DFT results

formula, case, method, remark, result
HfCp(NMe2)3 adsorbed on bare Ir(111), associative (non-dissociative) adsorption at 0.98 nm⁻², r2SCAN+rVV10, -, net QTAIM charge of the adsorbate 0.37 e; work function change upon adsorption -2.30 eV
m-hafnium oxide, "Ru_Hf, N↑ − N↓ equivalent to 1 μB at q = -3 and 0 μB at q = -4, higher-lying local minimum at q = -3", HSE06, one charge is never the lowest (negative U); a lower electronic state was found; such values missed their lab check, "ΔE_rel at q = -3, initial geometry q = -4 1.69 eV; ΔE_rel at q = -4, initial geometry q = -3 1.82 eV"
zinc blende AlN, stress-free, LDA, -, cell parameter a 4.342 Å
clean (110) surface of copper, "reaction Hf(NMe2)4 → Hf(NMe2)3* + NMe2* (Hf(NMe2)4 = tetrakis(dimethylamido)hafnium) at a full inhibitor layer of butanethiol (bound by BuSH → C4H9S* + ½ H2; 5.6 per nm²), 1.08 nm² periodic slab model", rev-vdW-DF2//r2SCAN+rVV10, "not checked against measurements; a surface atom is drawn up, over an unknown barrier; from a constrained structure, not a true saddle; the inhibitors move aside, over an unknown barrier", ΔETS (vs. separated reactants) 3.79 eV; activation barrier from the adsorbed state 4.27 eV
gas-phase dissociative ionization e⁻ + TiCpMe2 → TiMe2⁺ + Cp + 2 e⁻, -, CCSD(T)//ωB97X-D3(BJ), not checked against measurements, thermochemical threshold at 0 K 11.16 eV
AlH(CH3)Cl adsorbed on Al/Ir-terminated IrAl(110), -, r2SCAN+rVV10//rev-vdW-DF2, the same calculation in rev-vdW-DF2 missed its lab check; a bond is so stretched that an adsorbate may be little more than its pieces, "Ead (negative = bound) -3.44 eV; formation energy ΔEf with respect to solid aluminum and gaseous CH4, HCl and H2 -3.39 eV"
the reaction HCl* → Cl* + H* on Mo(110) precovered with 5.3 Cl per nm², 1.12 nm² cell, rev-vdW-DF2, this method missed its lab check on clean surfaces' barriers; any barrier to entering the layer is left out; the saddle is mainly another motion than the bond's breaking, saddle-point energy with respect to the gaseous reactant -0.09 eV
"hydroxylated anatase TiO2(001), with 4.7 terminal OH per nm²", "O atom (in C9H21O6Ti; bonded to C and O; accepting an H bond from O) of the adsorbed product of the step O-Ti(OiPr)3* + O3 → O-Ti(OiPr)2(OCMe2-OOOH)* (earlier: Ti(OiPr)4 binds at O-H and loses OiPr as iPrOH), coverage 0.78 per nm²", r2SCAN ΔSCF on r2SCAN+rVV10 geometries, "its lab check passed, but had no case like this; the real surface's full reconstruction is left out; the product may have lower forms", "O 1s core ionization energy (relative to the vacuum level of the surface with no adsorbate, calibrated using one experimental peak) 538.22 eV; O 1s CLS relative to the substrate component 2.57 eV; O 1s BE shift from the substrate line (initial-state part only) 1.47 eV; final-state relaxation term in BE(O 1s) − BE(substrate O 1s) 1.10 eV"